Calculated properties

- TiS3 (No. 11), lithium interstitial: the study of a defect (r2SCAN+rVV10, against HSE06's band edges) energy of formation of the defect with the Fermi energy at the gap centre, in the growth limit that favours it 0.74 eV, interstitial E_f at E_F = E_g/2 (elemental chemical potential) -1.64 eV
- M'-LuTaO4 (P2/c), Mo on Ta's site: the study of a defect (r2SCAN, against HSE06's band edges) energy of formation of the defect with the Fermi energy at the gap centre, in the growth limit that favours it -0.26 eV
- ordered CuAlTe0.5S1.5 (No. 5), phosphorus interstitial: the study of a defect (r2SCAN, against HSE06's band edges) energy of formation of the defect with the Fermi energy at the gap centre, in the growth limit that favours it 2.66 eV, interstitial E_f at E_F = E_g/2 (elemental chemical potential) 2.50 eV
- ordered Ba0.25Sr0.75TiO3 (No. 107), lithium interstitial: the study of a defect (r2SCAN, against HSE06's band edges) energy of formation of the defect with the Fermi energy at the gap centre, in the growth limit that favours it -0.44 eV, interstitial E_f at E_F = E_g/2 (elemental chemical potential) -0.87 eV
- rankinite (Ca3Si2O7), chromium-for-silicon substitution: the study of a defect (r2SCAN, against HSE06's band edges) energy of formation of the defect with the Fermi energy at the gap centre, in the growth limit that favours it 0.90 eV
- ordered Ge0.75Si0.25O2 (No. 154), copper interstitial: the study of a defect (r2SCAN, against HSE06's band edges, with one trapped carrier's self-interaction removed) energy of formation of the defect with the Fermi energy at the gap centre, in the growth limit that favours it 0.78 eV, interstitial E_f at E_F = E_g/2 (elemental chemical potential) 0.78 eV
- MoZnO4 (No. 2), lithium interstitial: the study of a defect (r2SCAN, against HSE06's band edges, with one trapped carrier's self-interaction removed) energy of formation of the defect with the Fermi energy at the gap centre, in the growth limit that favours it -0.17 eV, interstitial E_f at E_F = E_g/2 (elemental chemical potential) -2.97 eV
- SnBeAsP (No. 9), antimony-for-tin substitution: the study of a defect (r2SCAN, against HSE06's band edges) energy of formation of the defect with the Fermi energy at the gap centre, in the growth limit that favours it 1.16 eV
- BeGeN2 (No. 33), copper interstitial: the study of a defect (r2SCAN, against HSE06's band edges) energy of formation of the defect with the Fermi energy at the gap centre, in the growth limit that favours it 5.94 eV, interstitial E_f at E_F = E_g/2 (elemental chemical potential) 5.94 eV
- In2SnS (I-42d), interstitial Si: the study of a defect (r2SCAN+rVV10, against HSE06's band edges) energy of formation of the defect with the Fermi energy at the gap centre, in the growth limit that favours it 1.66 eV, interstitial E_f at E_F = E_g/2 (elemental chemical potential) 1.66 eV
- ordered In1.5Ga0.5O3 (No. 148), cobalt interstitial: the study of a defect (r2SCAN, against HSE06's band edges) energy of formation of the defect with the Fermi energy at the gap centre, in the growth limit that favours it 0.05 eV, interstitial E_f at E_F = E_g/2 (elemental chemical potential) 0.05 eV
- cubic TiSrO3, copper interstitial: the study of a defect (r2SCAN, against HSE06's band edges) energy of formation of the defect with the Fermi energy at the gap centre, in the growth limit that favours it 2.52 eV, interstitial E_f at E_F = E_g/2 (elemental chemical potential) 2.52 eV
- niningerite (MgS), potassium-for-magnesium substitution: the study of a defect (r2SCAN, against HSE06's band edges, with one trapped carrier's self-interaction removed) energy of formation of the defect with the Fermi energy at the gap centre, in the growth limit that favours it 1.10 eV
- Cd5ZnO6 (C2/m), interstitial P: the study of a defect (r2SCAN, against HSE06's band edges) energy of formation of the defect with the Fermi energy at the gap centre, in the growth limit that favours it -2.26 eV, interstitial E_f at E_F = E_g/2 (elemental chemical potential) -5.49 eV
- TbTeBr (No. 59), hydrogen interstitial: the study of a defect (r2SCAN+rVV10, against HSE06's band edges) energy of formation of the defect with the Fermi energy at the gap centre, in the growth limit that favours it 1.59 eV
- moganite (SiO2), antimony-for-silicon substitution: the study of a defect (r2SCAN, against HSE06's band edges) energy of formation of the defect with the Fermi energy at the gap centre, in the growth limit that favours it 2.49 eV
- Ti3Sr4O10 (No. 139), indium-for-titanium substitution: the study of a defect (r2SCAN, against HSE06's band edges, with one trapped carrier's self-interaction removed) energy of formation of the defect with the Fermi energy at the gap centre, in the growth limit that favours it 0.73 eV
- Bi2Si2O7 (No. 12), zinc interstitial: the study of a defect (r2SCAN, against HSE06's band edges) energy of formation of the defect with the Fermi energy at the gap centre, in the growth limit that favours it 0.94 eV, interstitial E_f at E_F = E_g/2 (elemental chemical potential) -0.08 eV
- LiSrYS3 (Pnma), interstitial H: the study of a defect (r2SCAN, against HSE06's band edges) energy of formation of the defect with the Fermi energy at the gap centre, in the growth limit that favours it 1.04 eV
- BeP2 (No. 15), lithium-for-beryllium substitution: the study of a defect (r2SCAN, against HSE06's band edges) energy of formation of the defect with the Fermi energy at the gap centre, in the growth limit that favours it 1.39 eV
- Sc2Te3 (No. 70), lithium interstitial: the study of a defect (r2SCAN+rVV10, against HSE06's band edges) energy of formation of the defect with the Fermi energy at the gap centre, in the growth limit that favours it -0.15 eV, interstitial E_f at E_F = E_g/2 (elemental chemical potential) -1.50 eV
- wurtzite BeO (No. 186), oxygen self-interstitial: the study of a defect (r2SCAN, against HSE06's band edges) energy of formation of the defect with the Fermi energy at the gap centre, in the growth limit that favours it 5.04 eV, interstitial E_f at E_F = E_g/2 (elemental chemical potential) 3.94 eV
- AlS (No. 160), manganese interstitial: the study of a defect (r2SCAN+rVV10, against HSE06's band edges) energy of formation of the defect with the Fermi energy at the gap centre, in the growth limit that favours it 1.71 eV, interstitial E_f at E_F = E_g/2 (elemental chemical potential) 0.78 eV
- Sc2CaSe4 (No. 227), hydrogen interstitial: the study of a defect (r2SCAN+rVV10, against HSE06's band edges) energy of formation of the defect with the Fermi energy at the gap centre, in the growth limit that favours it 1.14 eV, formation energy of H_i⁺ at the VBM -0.17 eV